Simulation summary

| Crystal | Symmetry | Case | Method | Remark | Result | experiment |
|---|---|---|---|---|---|---|
| Sc6Ni16Si7 | Fm-3m | - | r2SCAN, for the best-conducting or the mean polarisation | above a zero of ε1 at 2.34 eV that is too damped to count | lowest plasmon energy (best-conducting or mean polarization) 17.70 eV | - |
| SnV2O6 | P-31m | (11-22) surface | r2SCAN meta-GGA | - | surface energy 0.77 J m-2 | - |
| ScInS3(013) | Fddd, no. 70 | - | r2SCAN meta-GGA | - | surface energy 0.41 J m-2 | - |
| Ba6Ti7Ta9O42 | Cm, no. 8 | - | r2SCAN meta-GGA | - | transparency bandwidth above the lowest plasmon energy 3.25 eV; bandwidth of hyperbolic dispersion 0.00 eV; C* 3; color coordinate L* 46; a* (CIE 1976 L*a*b*) 1; b* component in CIE L*a*b* color space -3 | - |
| CdSiAsP | I212121, no. 24 | - | HSE06 hybrid DFT | - | highest principal lattice thermal conductivity at 300 K from the Peierls–Boltzmann equation with the HSE06 hybrid functional 9.84 W/m·K; HSE06 isotope effect P = κ_pure/κ_nat − 1 on the lattice thermal conductivity at 300 K 1.64 % | - |
| VO2 (vanadium(IV) oxide) | C2, no. 5 | (100) surface | r2SCAN meta-GGA | - | work function Φ 5.22 eV | VO2 (P21/c): work function = 4.81 eV |
| Pd3Bi2 | Ibam, no. 72 | - | r2SCAN meta-GGA | - | density 11.86 g/cc; energy above the convex hull of competing phases 17 meV/atom; atomization energy per atom 3.62 eV/atom; D(EF) 0.36 per eV per atom | - |
| Gd3GaO6 | Cmc21, no. 36 | - | r2SCAN, with HSE06's ε∞ | - | static dielectric constant κ 14.5 | Gd0.3Ga0.1O0.6 (alloy): static permittivity = 20.8 (film, stack on GaAs including 1 nm Ga2O3 template layer, quasi-static C-V) |